Zr3B4S (R-3m) by r²SCAN -> plasma energy in r2SCAN 4.08 eV, resistivity at 300 K of a square wire 8 nm wide in r2SCAN 23.9 μΩ cm, phonon-limited resistivity at 77 K by Ziman's formula in r2SCAN 1.15 μΩ cm, Drude lifetime of the electrons at 300 K in r2SCAN 20.8 fs, rise of the phonon-limited resistivity with temperature at 300 K in r2SCAN 0.431 % per K, ratio of the highest to the lowest resistivity by direction in r2SCAN 5.49
TiV2C3 (C2/m) by r²SCAN -> plasma energy in r2SCAN 4.55 eV, resistivity at 300 K of a square wire 8 nm wide in r2SCAN 45.4 μΩ cm, phonon-limited resistivity at 77 K by Ziman's formula in r2SCAN 3.28 μΩ cm, Drude lifetime of the electrons at 300 K in r2SCAN 6.1 fs, rise of the phonon-limited resistivity with temperature at 300 K in r2SCAN 0.443 % per K, ratio of the highest to the lowest resistivity by direction 1.34
AuPd₂Y (P4/mmm, No. 123), spin-orbit: if heavy by the bands' velocities (r2SCAN, with PBEsol's spin-orbit correction) -> plasma energy in r2SCAN 3.13 eV
Lu₃Se₂Si (Immm, No. 71), spin-orbit: if heavy by the bands' velocities (r2SCAN, with PBEsol's spin-orbit correction) -> plasma energy in r2SCAN 4.27 eV
Pd₂RhTh (P4/mmm, No. 123), spin-orbit: if heavy by the bands' velocities (r2SCAN, with PBEsol's spin-orbit correction) -> plasma energy in r2SCAN 4.63 eV
TiP-type AsHf, spin-orbit: if heavy by the bands' velocities (r2SCAN, with PBEsol's spin-orbit correction) -> plasma energy in r2SCAN 2.65 eV
Ge₂Lu₃Si₂ (Immm, No. 71), spin-orbit: if heavy by the bands' velocities (r2SCAN, with PBEsol's spin-orbit correction) -> plasma energy in r2SCAN 3.28 eV
ErHg3 (P63/mmc) by r²SCAN -> plasma energy in r2SCAN 5.52 eV, resistivity at 300 K of a square wire 8 nm wide in r2SCAN 39.1 μΩ cm, phonon-limited resistivity at 77 K by Ziman's formula in r2SCAN 5.78 μΩ cm, Drude lifetime of the electrons at 300 K 6.5 fs, rise of the phonon-limited resistivity with temperature at 300 K in r2SCAN 0.338 % per K, ratio of the highest to the lowest resistivity by direction in r2SCAN 1.03
Ti2TlC (R-3m) by the bands' velocities (r2SCAN, with PBEsol's spin-orbit correction) -> plasma energy in r2SCAN 3.77 eV
HfN₅Sc₅ (C2/m, No. 12) by r²SCAN -> plasma energy in r2SCAN 3.82 eV, resistivity at 300 K of a square wire 8 nm wide in r2SCAN 34.3 μΩ cm, phonon-limited resistivity at 77 K by Ziman's formula in r2SCAN 0.89 μΩ cm, Drude lifetime of the electrons at 300 K 16.8 fs, rise of the phonon-limited resistivity with temperature at 300 K in r2SCAN 0.499 % per K, ratio of the highest to the lowest resistivity by direction in r2SCAN 1.27
Ti4B2C2O (P63/mmc) by r²SCAN -> plasma energy in r2SCAN 2.70 eV, resistivity at 300 K of a square wire 8 nm wide in r2SCAN 56.9 μΩ cm, phonon-limited resistivity at 77 K by Ziman's formula 1.45 μΩ cm, Drude lifetime of the electrons at 300 K in r2SCAN 20.8 fs, rise of the phonon-limited resistivity with temperature at 300 K in r2SCAN 0.487 % per K, ratio of the highest to the lowest resistivity by direction in r2SCAN 1.72
AlC₄Ti₆ (Cmcm, No. 63) by r²SCAN -> plasma energy in r2SCAN 3.16 eV, resistivity at 300 K of a square wire 8 nm wide in r2SCAN 31.3 μΩ cm, phonon-limited resistivity at 77 K by Ziman's formula 1.88 μΩ cm, Drude lifetime of the electrons at 300 K in r2SCAN 16.8 fs, rise of the phonon-limited resistivity with temperature at 300 K in r2SCAN 0.465 % per K, ratio of the highest to the lowest resistivity by direction in r2SCAN 2.08
C₄Ti₅V (C2/m, No. 12) by r²SCAN -> plasma energy in r2SCAN 2.67 eV, resistivity at 300 K of a square wire 8 nm wide in r2SCAN 74.0 μΩ cm, phonon-limited resistivity at 77 K by Ziman's formula in r2SCAN 7.09 μΩ cm, Drude lifetime of the electrons at 300 K in r2SCAN 8.8 fs, rise of the phonon-limited resistivity with temperature at 300 K 0.436 % per K, ratio of the highest to the lowest resistivity by direction in r2SCAN 1.94
AgB₃HfMg (R3̄m, No. 166) by r²SCAN -> plasma energy in r2SCAN 4.02 eV, resistivity at 300 K of a square wire 8 nm wide in r2SCAN 21.5 μΩ cm, phonon-limited resistivity at 77 K by Ziman's formula in r2SCAN 1.76 μΩ cm, Drude lifetime of the electrons at 300 K 26.9 fs, rise of the phonon-limited resistivity with temperature at 300 K in r2SCAN 0.410 % per K, ratio of the highest to the lowest resistivity by direction in r2SCAN 4.73
Ag₃Au₂Rb (Cmcm, No. 63) by r²SCAN -> plasma energy in r2SCAN 3.29 eV, resistivity at 300 K of a square wire 8 nm wide in r2SCAN 40.7 μΩ cm, phonon-limited resistivity at 77 K by Ziman's formula in r2SCAN 4.83 μΩ cm, Drude lifetime of the electrons at 300 K in r2SCAN 21.3 fs, rise of the phonon-limited resistivity with temperature at 300 K in r2SCAN 0.340 % per K, ratio of the highest to the lowest resistivity by direction 4.61
YThSbAs (R3m), spin-orbit: if heavy by the bands' velocities (r2SCAN, with PBEsol's spin-orbit correction) -> plasma energy in r2SCAN 3.82 eV
AuCu₃Sc₈Tc₄ (Pm3̄m, No. 221), spin-orbit: if heavy by the bands' velocities (r2SCAN, with PBEsol's spin-orbit correction) -> plasma energy in r2SCAN 2.05 eV
Ag₂Au₃ (P4/m, No. 83) by the bands' velocities (r2SCAN, with PBEsol's spin-orbit correction) -> plasma energy in r2SCAN 7.40 eV
ErGa₆ (P4/nbm, No. 125) by r²SCAN -> plasma energy in r2SCAN 4.77 eV, phonon-limited resistivity at 77 K by Ziman's formula in r2SCAN 5.45 μΩ cm, Drude lifetime of the electrons at 300 K in r2SCAN 8.5 fs, rise of the phonon-limited resistivity with temperature at 300 K in r2SCAN 0.343 % per K, ratio of the highest to the lowest resistivity by direction 2.43, phonon-limited resistivity at 300 K along the best direction 20.31 μΩ cm
BiSb₂Sc₃ (Immm, No. 71), spin-orbit: if heavy by the bands' velocities (r2SCAN, with PBEsol's spin-orbit correction) -> plasma energy in r2SCAN 2.46 eV